Computed values

ScGaAl₂S₆ [R3, No. 146], substitutional Pb on the Al site (site 2 of 2), on 1 of 6 sublattice sites; PBE; substitution energy: 2.3 eV
ScAlO₃ perovskite [Pnma, No. 62], substitutional Ga on the Sc site, on 1 of 8 sublattice sites; PBEsol; substitution energy: 4.8 eV
Pt₃S₂Se₄ [P-3m1, No. 164], substitutional In on the Pt site (next to 6 Se), on 1 of 12 sublattice sites; PBE (remark: doubtful: it includes the strain energy of another functional's geometry); substitution energy: 0.0 eV
NbVO₅ [Cc, No. 9], substitutional Cl on the O site (site 5 of 5), on 1 of 20 sublattice sites; r2SCAN (remark: doubtful: it includes the strain energy of another functional's geometry); substitution energy: 1.8 eV
Ga₂AlAs₂Sb [P3m1, No. 156], substitutional Pb on the Ga site (next to 1 As and 3 Sb), on 1 of 8 sublattice sites; PET-OMat-S (machine-learned potential); substitution energy: 1.3 eV
NbRu₂Al [Fm-3m, No. 225], substitutional Ti on the Nb site, on 1 of 8 sublattice sites; SevenNet-l3i5 (machine-learned potential); substitution energy: -0.7 eV
Zr₄CdAlC₂ [P-6m2, No. 187], substitutional Ga on the Al site, 1-in-4 doping, with -0.75% equibiaxial strain parallel to (0001); PET-OMAD-S (machine-learned potential); substitution energy: -0.3 eV
Zn₂HgSeTe₂ [I-4m2, No. 119], substitutional Li on the Hg site, on 1 of 5 sublattice sites; PBEsol (remark: doubtful); substitution energy: -0.8 eV
TaNb₃Sb₄ [Cm, No. 8], substitutional Ti on the Nb site (site 2 of 4), on 1 of 12 sublattice sites; PBE; substitution energy: -0.5 eV
InAlSbAs [P3m1], Cd substituting for In (next to 3 As and 1 Sb), 1 in 9; LDA (remark: doubtful: it includes the strain energy of another functional's geometry); substitution energy: 0.2 eV
Ga₃AlN₄ [Pm, No. 6], substitutional Mn on the Al site, on 1 of 4 sublattice sites; MACE-MPA-0 (machine-learned potential); substitution energy: 3.3 eV
Y₂Pt₂BiSb [R3m, No. 160], substitutional Te on the Sb site, on 1 of 4 sublattice sites; PBE; substitution energy: 0.6 eV
ε-ZrH₂, substitutional O on the H site, on 1 of 32 sublattice sites; SevenNet-0 (machine-learned potential); substitution energy: -3.1 eV
Ge₃N₄ [I-43d, No. 220], substitutional S on the N site, on 1 of 16 sublattice sites; MACE-MPA-0 (machine-learned potential); substitution energy: 1.6 eV
Pt₄GeSi [C2/m, No. 12], substitutional Sb on the Si site, on 1 of 4 sublattice sites; PET-OMat-S (machine-learned potential); substitution energy: 1.8 eV
ScGaGeSiO7 [P1], B substituting for Ge, 1 in 4; MACE-MPA-0 (machine-learned potential); substitution energy: -0.3 eV